Computed values

Boltzmann equation in r²SCAN predicts that Ag2GaBS4 (I-4, No. 82) has a BTE-calculated mean phonon thermal conductivity κph at 300 K using the r²SCAN functional of 0.91 W/(m K), a minimum over directions of the lattice thermal conductivity κl at 300 K from r2SCAN Boltzmann transport of 0.75 W/(m K), a κL,max/κL,min at 300 K (r2SCAN, BTE) of 1.32, an average phonon linewidth-to-frequency ratio at 300 K from the Boltzmann transport equation with r2SCAN of 3.60 % and a fractional contribution of intermode tunnelling to κph at T = 300 K from the phonon Boltzmann equation in r2SCAN of 15.29 %.
Boltzmann equation in r²SCAN+rVV10 predicts that AgCdGaTe3 (Cc) (temperature: 300) has a BTE-calculated mean phonon thermal conductivity κph at 300 K using the r²SCAN functional of 1.59 W/(m K), a minimum over directions of the lattice thermal conductivity κl at 300 K from r2SCAN Boltzmann transport of 1.51 W/(m K), a κL,max/κL,min at 300 K (r2SCAN, BTE) of 1.14, an average phonon linewidth-to-frequency ratio at 300 K from the Boltzmann transport equation with r2SCAN of 3.50 % and a fractional contribution of intermode tunnelling to κph at T = 300 K from the phonon Boltzmann equation in r2SCAN of 6.00 %.
Boltzmann equation in r²SCAN+rVV10 gives In4Se3S (Cm) (temperature: 300) a BTE-calculated mean phonon thermal conductivity κph at 300 K using the r²SCAN functional of 7.19 W/(m K), a minimum over directions of the lattice thermal conductivity κl at 300 K from r2SCAN Boltzmann transport of 1.48 W/(m K), a κL,max/κL,min at 300 K (r2SCAN, BTE) of 7.24, an average phonon linewidth-to-frequency ratio at 300 K from the Boltzmann transport equation with r2SCAN of 0.90 % and a fractional contribution of intermode tunnelling to κph at T = 300 K from the phonon Boltzmann equation in r2SCAN of 1.00 %.
Boltzmann equation in r²SCAN gives LaScTeO6 (P312) (temperature: 300, grain: 20) a BTE-calculated mean phonon thermal conductivity κph at 300 K using the r²SCAN functional of 6.33 W/(m K), a minimum over directions of the lattice thermal conductivity κl at 300 K from r2SCAN Boltzmann transport of 5.77 W/(m K), a κL,max/κL,min at 300 K (r2SCAN, BTE) of 1.15, an average phonon linewidth-to-frequency ratio at 300 K from the Boltzmann transport equation with r2SCAN of 1.30 %, a fractional contribution of intermode tunnelling to κph at T = 300 K from the phonon Boltzmann equation in r2SCAN of 2.93 % and a r²SCAN κl,avg at T = 300 K and grain size d = 20 nm of 2.92 W/(m K).